The Be–Sc complex (Be_Al–Sc_Al) in w-aluminum nitride (C1-symmetric defect with net charge +1) was studied in HSE06 at r2SCAN's lattice, where its average Be–N bond length (3 bonds of the defect Be, 72-site supercell, single k-point) equals 1.687 Å.